Simulation summary

OH-terminated α-cristobalite SiO₂(101) bearing 4.9 single Si–OH groups per square nanometer, surface O atom (bonded to Si, and to Si of the adsorbate; level with the adsorbate-free surface's top heavy atom) beside the adsorbed product of the step O-H* + SiH2(NEt2)2 → O-SiH2(NEt2)* + HNEt2, coverage 0.61 per nm²
functional: r2SCAN+rVV10
remark: the product may have lower forms
r(O-Si): 1.61 Å
r(O_surf–Si_ads): 1.63 Å